Simulation summary

substitutional La on the W site in amorphous W$_{39}$Si$_{23}$N$_{38}$, site average by PBEsol on r2SCAN geometries (remark: not checked against measurements; a learned potential made the glass; only 1 site gave a value; sites were chosen for an easy hop of the host's atom) → binding energy to a neighbouring W vacancy (positive if they attract) -0.43 eV
substitutional Zn on the W site in amorphous W$_{50}$Si$_{20}$N$_{30}$, site average by RPBE on r2SCAN geometries (remark: not checked against measurements; a learned potential made the glass; some hops differ from the host atom's; only 2 sites gave a value; sites were chosen for an easy hop of the host's atom) → binding energy to a neighbouring W vacancy (positive if they attract) 0.27 eV, activation energy of the vacancy hop relative to W's own (barrier difference less binding) -1.72 eV